ordered MgSi0.5Ge0.5As2 [I-4, no. 82] | DFT (PBEsol) (remark: doubtful) | electron effective mass m*: 0.11 m0
SrGa2S4 [I422, no. 97] | EV93 | electron effective mass m*: 0.48 m0
NaLuPoTe [R3m, no. 160], (1,1) superlattice | r2SCAN meta-GGA | electron effective mass m*: 0.45 m0
LiTaOsSi [F-43m] | r2SCAN meta-GGA | electron effective mass m*: 0.33 m0
KSbTe2 [C2/c, no. 15] | DFT (PBEsol) | electron effective mass m*: 0.34 m0
ordered In0.2Al0.8P [I-4, no. 82] | r2SCAN meta-GGA (remark: doubtful) | electron effective mass m*: 0.33 m0
LiInTe2 [P-3m1] | GAM (remark: doubtful: the gap is so narrow that the bands may be inverted) | electron effective mass m*: 0.25 m0
CsKTe [R-3m] | DFT (PBEsol) | electron effective mass m*: 0.31 m0
BaSiSe3 [C2/m, no. 12] | HSEsol | electron effective mass m*: 0.66 m0
NaCu2VSe4 [P-42m, no. 111] | DFT (PBEsol) (remark: doubtful) | electron effective mass m*: 2.46 m0
HgAl4As4Se [R3m, no. 160] | DFT (PBEsol) | electron effective mass m*: 0.09 m0
Ca3PtO4 [I4/mmm, no. 139] | DFT (PBEsol) | electron effective mass m*: 0.84 m0
RbMgTeI [P3m1] | HSE06 hybrid DFT | electron effective mass m*: 0.23 m0
LaAuS2 [R-3m, no. 166] | vdW-DF | electron effective mass m*: 0.95 m0
InPS3 [Immm, no. 71] | DFT (PBEsol) (remark: doubtful) | electron effective mass m*: 1.09 m0
ordered Sn0.25Ge0.5Si0.25S2 [P-4, no. 81] | PBEsol+D3(BJ) | electron effective mass m*: 0.57 m0
ordered GaBr0.25Cl0.75 [Cm, no. 8] | r²SCAN+D3(BJ) (remark: doubtful: it relaxed to a cell whose proportions differ from the given one's by over 8%) | electron effective mass m*: 0.17 m0
Cs2SnCl3I [I4mm, no. 107] | r2SCAN meta-GGA | electron effective mass m*: 0.28 m0
Hg3PbS3Te [Pmn2_1, no. 31] | HSE06 hybrid DFT | electron effective mass m*: 0.32 m0
K3H2Br [P-3m1, no. 164] | DFT (PBEsol) | electron effective mass m*: 0.47 m0
CsPtO6I [P312, no. 149] | DFT (PBEsol) | electron effective mass m*: 1.42 m0
NaInI4 [I-4] | LMBJ (remark: doubtful) | electron effective mass m*: 3.53 m0
YAuTe2 [R-3m, no. 166] | EV93 | electron effective mass m*: 0.29 m0
BaAsH [R3m, no. 160] | r²SCAN-L | electron effective mass m*: 0.44 m0
CaPdO3 [C2/m, no. 12] | LMBJ | electron effective mass m*: 2.50 m0
YLu3C2F4 [Cm] | r²SCAN+D3(BJ) (remark: doubtful) | electron effective mass m*: 0.54 m0
CdHg2SnTe4 [I-4, no. 82] | r2SCAN meta-GGA | electron effective mass m*: 0.24 m0
ScInTeS5 [P1, no. 1] | DFT (PBEsol) | electron effective mass m*: 1.16 m0
Li2LaInO4 [I-42m, no. 121] | GAM | electron effective mass m*: 0.60 m0
Sr6Sb2AsBr3 [C2/m, no. 12] | DFT (PBEsol) (remark: doubtful) | electron effective mass m*: 0.23 m0
PbZnTe2 [P-4m2, no. 115] | r2SCAN meta-GGA | electron effective mass m*: 0.80 m0
Li2GeSe3 [Imm2, no. 44] | r²SCAN+SOC | electron effective mass m*: 0.36 m0